Computed values

Crystal & Space group & Method & Total-energy difference E − E_P63/m [meV/atom] \\
\hline
γ-Si3N4 & Fd-3m & PBEsol & 77.69 \\
Ge$_3$N$_4$ & #220 & LDA & 27.64 \\